* NaCu4S3O (space group P3m1): DFT (PBE) (remark: doubtful: the cell and its end members may not have kept one structure) mixing energy relative to NaCu4S4 and NaCu4O4 in the P-3m1 structure 32.49 meV atom⁻¹